Computed values

LAK + Boltzmann transport with a constant mean free path gives La2CuGe6 (space group Amm2) (r2SCAN structure, axes b < a < c) (remark: the same calculation in r2SCAN missed its lab check; so anisotropic that a polycrystal's value can lie far from the mean) an apparent carrier concentration from the magnitude of the mean Hall coefficient at 295 K of 0.605 ×10²² cm⁻³ and a carrier Hall mobility normalised to a mean free path of 1 nm at 295 K of 3.90 cm²/Vs.
HSE06 + Boltzmann transport with a constant mean free path gives lanthanum nickel borocarbide (LaNi2B2C) (space group I4/mmm, tetragonal) (r2SCAN-relaxed structure) (remark: the same calculation in r2SCAN missed its lab check) an apparent carrier concentration from the magnitude of the mean Hall coefficient at 295 K of 4.87 ×10²² cm⁻³ and a carrier Hall mobility normalised to a mean free path of 1 nm at 295 K of 1.05 cm²/Vs.
HSE06 + Boltzmann transport with a constant mean free path gives MgCd (space group Pmma, orthorhombic) (r2SCAN-optimized geometry with lattice parameters b < a < c) (remark: the same calculation in r2SCAN missed its lab check) an apparent carrier concentration from the magnitude of the mean Hall coefficient at 295 K of 3.37 ×10²² cm⁻³ and a carrier Hall mobility normalised to a mean free path of 1 nm at 295 K of 1.42 cm²/Vs.
HSE06 + Boltzmann transport with a constant mean free path predicts that CaPd2Ge2 (space group I4/mmm, tetragonal) (r2SCAN-relaxed structure) (remark: the same calculation in r2SCAN missed its lab check) has an apparent carrier concentration from the magnitude of the mean Hall coefficient at 295 K of 10.3 ×10²² cm⁻³ and a carrier Hall mobility normalised to a mean free path of 1 nm at 295 K of 0.542 cm²/Vs.
PBEsol + Boltzmann transport with a constant mean free path predicts that Hf2Be17 (space group R-3m) (r2SCAN structure) (remark: the same calculation in r2SCAN missed its lab check) has an apparent carrier concentration from the magnitude of the mean Hall coefficient at 295 K of 2.74 ×10²² cm⁻³ and a carrier Hall mobility normalised to a mean free path of 1 nm at 295 K of 1.25 cm²/Vs.
PBEsol + Boltzmann transport with a constant mean free path gives CaPdSn (space group Pnma, orthorhombic) (r2SCAN-optimized geometry with lattice parameters b < a < c) (remark: the same calculation in r2SCAN missed its lab check) an apparent carrier concentration from the magnitude of the mean Hall coefficient at 295 K of 3.05 ×10²² cm⁻³ and a carrier Hall mobility normalised to a mean free path of 1 nm at 295 K of 1.05 cm²/Vs.
LAK + Boltzmann transport with a constant mean free path gives IrIn3 (space group Pnma, orthorhombic) (crystal structure from r2SCAN, cell edges c, a, b in order of increasing length) (remark: the same calculation in r2SCAN missed its lab check) an apparent carrier concentration from the magnitude of the mean Hall coefficient at 295 K of 3.11 ×10²² cm⁻³ and a carrier Hall mobility normalised to a mean free path of 1 nm at 295 K of 0.893 cm²/Vs.
HSE06 + Boltzmann transport with a constant mean free path predicts that YPt2Si2 (space group P4/nmm, tetragonal) (r2SCAN-relaxed structure) (remark: the same calculation in r2SCAN missed its lab check) has an apparent carrier concentration from the magnitude of the mean Hall coefficient at 295 K of 5.31 ×10²² cm⁻³ and a carrier Hall mobility normalised to a mean free path of 1 nm at 295 K of 0.957 cm²/Vs.
HSE06 + Boltzmann transport with a constant mean free path predicts that Ca6Cu2Sn7 (space group C2/m, monoclinic) (r2SCAN-relaxed structure, b < c < a) (remark: the same calculation in r2SCAN missed its lab check; so anisotropic that a polycrystal's value can lie far from the mean; numerically unsure, as it hardly conducts in one direction) has an apparent carrier concentration from the magnitude of the mean Hall coefficient at 295 K of 0.542 ×10²² cm⁻³.
PBEsol + Boltzmann transport with a constant mean free path predicts that LaRhZn (space group Pnma) (r2SCAN structure, axes b < a < c) (remark: the same calculation in r2SCAN missed its lab check; so anisotropic that a polycrystal's value can lie far from the mean) has an apparent carrier concentration from the magnitude of the mean Hall coefficient at 295 K of 1.70 ×10²² cm⁻³ and a carrier Hall mobility normalised to a mean free path of 1 nm at 295 K of 1.53 cm²/Vs.
r2SCAN + Boltzmann transport with a constant mean free path gives LiPdGa2 (space group Fm-3m) (r2SCAN structure) (remark: this method missed its lab check) an apparent carrier concentration from the magnitude of the mean Hall coefficient at 295 K of 4.68 ×10²² cm⁻³ and a carrier Hall mobility normalised to a mean free path of 1 nm at 295 K of 1.17 cm²/Vs.
PBEsol + Boltzmann transport with a constant mean free path predicts that CaPdPb (space group Pnma) (r2SCAN structure, axes b < a < c) (remark: the same calculation in r2SCAN missed its lab check) has an apparent carrier concentration from the magnitude of the mean Hall coefficient at 295 K of 3.43 ×10²² cm⁻³ and a carrier Hall mobility normalised to a mean free path of 1 nm at 295 K of 0.942 cm²/Vs.
r2SCAN + SOC + Boltzmann transport with a constant mean free path gives Ti2Ni2In (space group P42/mnm, tetragonal) (r2SCAN-relaxed structure) (remark: the same calculation in r2SCAN missed its lab check; so anisotropic that a polycrystal's value can lie far from the mean) an apparent carrier concentration from the magnitude of the mean Hall coefficient at 295 K of 1.22 ×10²² cm⁻³ and a carrier Hall mobility normalised to a mean free path of 1 nm at 295 K of 3.12 cm²/Vs.
PBEsol + Boltzmann transport with a constant mean free path gives niobium tetratelluride (NbTe4) (space group P4/mcc, tetragonal) (r2SCAN-relaxed structure) (remark: the same calculation in r2SCAN missed its lab check; without dispersion, so weakly bound layers or chains may lie too far apart; so anisotropic that a polycrystal's value can lie far from the mean) an apparent carrier concentration from the magnitude of the mean Hall coefficient at 295 K of 0.375 ×10²² cm⁻³ and a carrier Hall mobility normalised to a mean free path of 1 nm at 295 K of 3.90 cm²/Vs.
r2SCAN + Boltzmann transport with a constant mean free path gives CaRh2B2 (space group Fddd, orthorhombic) (r²SCAN geometry, a < b < c setting) (remark: this method missed its lab check; the bands' parts of the mean Hall coefficient nearly cancel, so unequal scattering could change even its sign) an apparent carrier concentration from the magnitude of the mean Hall coefficient at 295 K of 0.911 ×10²² cm⁻³ and a carrier Hall mobility normalised to a mean free path of 1 nm at 295 K of 1.71 cm²/Vs.
r2SCAN + Boltzmann transport with a constant mean free path gives Zr5Pt3 (space group P63/mcm) (r2SCAN structure) (remark: this method missed its lab check; may not be converged; so anisotropic that a polycrystal's value can lie far from the mean) an apparent carrier concentration from the magnitude of the mean Hall coefficient at 295 K of 1.83 ×10²² cm⁻³ and a carrier Hall mobility normalised to a mean free path of 1 nm at 295 K of 1.81 cm²/Vs.
HSE06 + Boltzmann transport with a constant mean free path gives aluminum diboride (AlB2) (space group P6/mmm, hexagonal) (r2SCAN-relaxed structure) (remark: the same calculation in r2SCAN missed its lab check) an apparent carrier concentration from the magnitude of the mean Hall coefficient at 295 K of 4.72 ×10²² cm⁻³ and a carrier Hall mobility normalised to a mean free path of 1 nm at 295 K of 1.44 cm²/Vs.
r2SCAN + SOC + Boltzmann transport with a constant mean free path predicts that MgGa (space group I41/a, tetragonal) (r2SCAN-relaxed structure) (remark: the same calculation in r2SCAN missed its lab check) has an apparent carrier concentration from the magnitude of the mean Hall coefficient at 295 K of 3.50 ×10²² cm⁻³ and a carrier Hall mobility normalised to a mean free path of 1 nm at 295 K of 1.07 cm²/Vs.
LAK + Boltzmann transport with a constant mean free path predicts that CrB-type scandium monosilicide (crystal structure from r2SCAN, cell edges c, a, b in order of increasing length) (remark: the same calculation in r2SCAN missed its lab check; so anisotropic that a polycrystal's value can lie far from the mean) has an apparent carrier concentration from the magnitude of the mean Hall coefficient at 295 K of 4.93 ×10²² cm⁻³ and a carrier Hall mobility normalised to a mean free path of 1 nm at 295 K of 0.851 cm²/Vs.
r2SCAN + Boltzmann transport with a constant mean free path predicts that La10Si8O3 (space group P6/mmm) (r2SCAN structure) (remark: this method missed its lab check; the bands' parts of the mean Hall coefficient nearly cancel, so unequal scattering could change even its sign) has an apparent carrier concentration from the magnitude of the mean Hall coefficient at 295 K of 1.40 ×10²² cm⁻³ and a carrier Hall mobility normalised to a mean free path of 1 nm at 295 K of 1.22 cm²/Vs.
LAK + Boltzmann transport with a constant mean free path gives Pd5Ga3 (space group Pbam) (r2SCAN structure, axes c < a < b) (remark: the same calculation in r2SCAN missed its lab check) an apparent carrier concentration from the magnitude of the mean Hall coefficient at 295 K of 1.84 ×10²² cm⁻³ and a carrier Hall mobility normalised to a mean free path of 1 nm at 295 K of 1.93 cm²/Vs.
PBEsol + Boltzmann transport with a constant mean free path predicts that orthorhombic copper monotelluride (r²SCAN geometry, a < b < c setting) (remark: the same calculation in r2SCAN missed its lab check; without dispersion, so weakly bound layers or chains may lie too far apart; the lattice has imaginary phonons at 295 K in one or more functionals; so anisotropic that a polycrystal's value can lie far from the mean; numerically unsure, as it hardly conducts in one direction) has an apparent carrier concentration from the magnitude of the mean Hall coefficient at 295 K of 3.76 ×10²² cm⁻³.
HSE06 + Boltzmann transport with a constant mean free path gives Ba5Al5Pb (space group P-6m2, hexagonal) (r2SCAN-relaxed structure) (remark: the same calculation in r2SCAN missed its lab check) an apparent carrier concentration from the magnitude of the mean Hall coefficient at 295 K of 0.947 ×10²² cm⁻³ and a carrier Hall mobility normalised to a mean free path of 1 nm at 295 K of 1.35 cm²/Vs.
PBEsol + Boltzmann transport with a constant mean free path gives Re3B (space group Cmcm, orthorhombic) (at the r2SCAN equilibrium geometry, lattice constants ordered a < c < b) (remark: the same calculation in r2SCAN missed its lab check; so anisotropic that a polycrystal's value can lie far from the mean) an apparent carrier concentration from the magnitude of the mean Hall coefficient at 295 K of 5.28 ×10²² cm⁻³ and a carrier Hall mobility normalised to a mean free path of 1 nm at 295 K of 1.27 cm²/Vs.